Computed values

When cesium sodium oxide (CsNaO2) [C2/c, no. 15] is calculated with HLE17, the conduction-band effective mass is 0.88 m_e.